Computed values

DFT (r2SCAN) gives a Cl_i center in triclinic Ni7PdSi8 (space group P-1) (remark: with the framework broken) a binding energy of a single interstitial Cl atom of -4.36 eV.